Simulation summary

Q: What does r2SCAN with HSE06 band edges give for Bi_As in cubic Al3InAs4 in P-43m (atomically ordered alloy, each species in equilibrium with its pure elemental phase) (remark: not checked against measurements)?
A: The formation energy ΔE_f with the Fermi level at the center of the bandgap is 1.50 eV and the q minimizing the formation energy E_f(q) at E_F = E_g/2 above the VBM is 0.00 e.

Q: What does HSE06 give for Cu_i in cubic Zn7MgSe8 in F-43m (atomically ordered alloy, each species in equilibrium with its pure elemental phase) (remark: a lower state may be missing; not checked against measurements)?
A: The formation energy ΔE_f with the Fermi level at the center of the bandgap is 0.89 eV, the q minimizing the formation energy E_f(q) at E_F = E_g/2 above the VBM is 1 e and the defect formation energy at the valence band maximum (q = +1) is -0.35 eV.

Task: estimate the r2SCAN with HSE06 band edges result for Pd_Ga in cubic AlGa3P4 in P-43m (atomically ordered alloy, each species in equilibrium with its pure elemental phase) (remark: not checked against measurements).
Answer: formation energy ΔE_f with the Fermi level at the center of the bandgap 2.22 eV and q minimizing the formation energy E_f(q) at E_F = E_g/2 above the VBM -1 e

Task: estimate the r2SCAN+rVV10 with HSE06 band edges result for Sr_Sb in monoclinic BiSbTe3 in P2/m (atomically ordered alloy, each species in equilibrium with its pure elemental phase) (remark: an unsure finite-size correction; not checked against measurements).
Answer: formation energy ΔE_f with the Fermi level at the center of the bandgap -3.28 eV and q minimizing the formation energy E_f(q) at E_F = E_g/2 above the VBM -1 e

Q: What does r2SCAN with HSE06 band edges give for Mn on Al's site in Ga7AlAs8 in F-43m (an ordered alloy, with the pure elements as reservoirs) (remark: not checked against measurements)?
A: The formation energy ΔE_f with the Fermi level at the center of the bandgap is 0.82 eV and the q minimizing the formation energy E_f(q) at E_F = E_g/2 above the VBM is -1 e.

Q: What does HSE06 give for Rh_Mg in cubic CdMg3Te4 in P-43m (atomically ordered alloy, each species in equilibrium with its pure elemental phase) (remark: a hybrid suits this metal reservoir poorly; not checked against measurements)?
A: The formation energy ΔE_f with the Fermi level at the center of the bandgap is 2.59 eV, the q minimizing the formation energy E_f(q) at E_F = E_g/2 above the VBM is 0.00 e, the defect formation energy at the valence band maximum (q = +1) is 2.20 eV, the defect formation energy at the valence band maximum (q = 0) is 2.59 eV and the defect formation energy at the valence band maximum (q = -1) is 4.34 eV.

Q: What does rev-vdW-DF2 with HSE06 band edges give for Co_Al in rhombohedral perovskite lanthanum aluminate (chemical potentials referenced to the elemental phases) (remark: not checked against measurements)?
A: The formation energy ΔE_f with the Fermi level at the center of the bandgap is 5.33 eV and the q minimizing the formation energy E_f(q) at E_F = E_g/2 above the VBM is 0.00 e.

Q: What does r2SCAN with HSE06 band edges give for Hf on Zn's site in MgZn3Se4 in P-43m (an ordered alloy, with the pure elements as reservoirs) (remark: not checked against measurements)?
A: The formation energy ΔE_f with the Fermi level at the center of the bandgap is -0.13 eV and the q minimizing the formation energy E_f(q) at E_F = E_g/2 above the VBM is 2 e.